Q: What does DD-PBE0 on HSE06 geometries give for Ca on Ga's site next to Cl on O's site in β-Ga2O3 in C2/m (charge +2, spin 1, on the Ga site with 4 O at a mean 1.84 Å and the O site with 3 Ga at a mean 1.91 Å, about C1 symmetry, nucleus: Cl with 2 Ga at 2.36 Å and 1 Ca at 2.60 Å, part of the defect, 3.13 Å from the atom with the most spin) (remark: the isotropic part lacks core polarization)?
A: The a_iso(³⁵Cl) is 0.17 MHz and the A_aniso(³⁵Cl) (A∥ = A_iso + 2A_aniso) is 0.74 MHz.

Q: What does r²SCAN on HSE06 geometries give for Cl on O's site next to N on O's site in monoclinic ZrO2 in P21/c (charge +3, spin 1/2, on the O site with 3 Zr at a mean 2.09 Å and the O site with 3 Zr at a mean 2.09 Å, about C1 symmetry, nucleus: Cl with 4 Zr at 2.45 to 2.97 Å and 3 O at 2.62 to 2.80 Å, part of the defect, 2.99 Å from the atom with the most spin) (remark: the isotropic part lacks core polarization; in a test radical the isotropic part was over 25% off the all-electron value)?
A: The a_iso(³⁵Cl) is 4.22 MHz and the A_aniso(³⁵Cl) (A∥ = A_iso + 2A_aniso) is 1.34 MHz.